First-principles data

compound	symmetry	case	theory	remark	result
W$_{2}$GeSi$_{3}$	P2/m	germanium-site zinc (ZnGe), on 1 of 4 sublattice sites	rev-vdW-DF2	doubtful: it includes the strain energy of another functional's geometry	substitution energy 0.09 eV
In$_{2}$GaAl$_{3}$N$_{6}$	Cm	nitrogen-site carbon (CN) (next to 3 Al and 1 In), on 1 of 18 sublattice sites	HSE06@PBE	doubtful	calculated E$_{LUMO}$ − E$_{HOMO}$ 0.998 eV